First-principles data

With HSE06 on r²SCAN geometries, we obtain for an O atom (bonded to 4 In; 3.99 Å from the defect) at interstitial H (charge -1; as a hydroxyl; nearest metals In at 2.6 Å, In at 2.7 Å, In at 2.9 Å, In at 3.2 Å and In at 3.2 Å) in amorphous In2O3 (remark: such values missed their lab check; a learned potential made the glass; metals trap two of the electrons, and in HSE06 such forms are almost never as stable as charge +1; includes a lasting rearrangement of the glass) a quadrupole coupling C_Q of ¹⁷O of 3.44 MHz. Calculations on an O atom (bonded to 1 In, 2 Ga and 1 Zn at 1.87 to 2.31 Å) in amorphous InGaZnO_x (In/Ga/Zn molar ratio 2/3/1) (sample 5, generated by quenching, no defect introduced) with HSE06 on r²SCAN geometries (remark: such values missed their lab check; a learned potential made the glass) yield a quadrupole coupling C_Q of ¹⁷O of 3.07 MHz. With HSE06 on r²SCAN geometries, we obtain for an O atom (bonded to 1 Ga and 2 Zn; 3.45 Å from the defect) at an O vacancy (charge 0; the missing O was bonded to 2 Ga and 1 Zn; nearest metals Ga at 1.5 Å, Ga at 1.6 Å, Zn at 2.4 Å, Zn at 3.1 Å and Ga at 3.2 Å) in amorphous Ga-Zn-O with Ga:Zn = 2:1 (remark: such values missed their lab check; a learned potential made the glass) a quadrupole coupling C_Q of ¹⁷O of 4.49 MHz. Calculations on an O atom (bonded to 1 Ga and 3 Zn; to 1 Ga and 2 Zn without the defect; 3.77 Å from the defect) at an O vacancy (charge +2; the missing O was bonded to 2 Ga and 1 Zn; nearest metals Ga at 3.0 Å, Zn at 3.0 Å, Ga at 3.0 Å, Ga at 3.0 Å and Ga at 3.7 Å) in amorphous Ga-Zn-O with Ga:Zn = 1:1 with LAK on r²SCAN geometries (remark: such values missed their lab check; a learned potential made the glass; includes a lasting rearrangement of the glass) yield a quadrupole coupling C_Q of ¹⁷O of -3.38 MHz. Calculations on an O atom (bonded to 4 Zn at 1.94 to 2.08 Å) in amorphous Ga-Zn-O with Ga:Zn = 1:2 (sample 3, generated by quenching, no defect introduced) with r2SCAN (remark: such values missed their lab check; a learned potential made the glass) yield a quadrupole coupling C_Q of ¹⁷O of 2.48 MHz and a field-gradient asymmetry η of 0.75. Calculations on an O atom (neighbours Zn at 1.96 Å (which has 4 O), Ga at 2.03 Å (5 O), In at 2.11 Å (6 O), In at 2.29 Å (5 O); 2.42 Å from the defect) at interstitial H (charge -1; as H on metal; nearest metals Ga at 1.7 Å, Zn at 2.2 Å, In at 2.2 Å, Zn at 2.8 Å and In at 3.1 Å) in amorphous InGaZnO_x (In/Ga/Zn molar ratio 1/1/2) with HSE06 on r²SCAN geometries (remark: such values missed their lab check; a learned potential made the glass; usually not the lowest form at this charge; the sign means little, as η is near 1) yield a quadrupole coupling C_Q of ¹⁷O of -1.43 MHz and a field-gradient asymmetry η of 0.95. Calculations on an O atom (bonded to 1 In and 2 Ga; 2.96 Å from the defect) at an O vacancy (charge +2; the missing O was bonded to 3 Ga; nearest metals Ga at 2.1 Å, Ga at 2.4 Å, Ga at 3.0 Å, Ga at 3.1 Å and Ga at 3.6 Å) in amorphous In-Ga-O with In:Ga = 1:5 with LAK on r²SCAN geometries (remark: such values missed their lab check; a learned potential made the glass; includes a lasting rearrangement of the glass; the sign means little, as η is near 1) yield a quadrupole coupling C_Q of ¹⁷O of -5.09 MHz. Calculations on an O atom (bonded to 3 Ga; 3.21 Å from the defect) at an O vacancy (charge +2; the missing O was bonded to 3 Ga; nearest metals Ga at 2.1 Å, Ga at 2.2 Å, Ga at 3.0 Å, Ga at 3.1 Å and Ga at 3.3 Å) in Ga2O3 (amorphous) with r2SCAN (remark: such values missed their lab check; a learned potential made the glass) yield a quadrupole coupling C_Q of ¹⁷O of 5.90 MHz and a field-gradient asymmetry η of 0.49.